DFT results

Calculations on DyLi7S5 [P3m1] with DFT-r2SCAN yield a formation enthalpy of -1.67 eV/atom.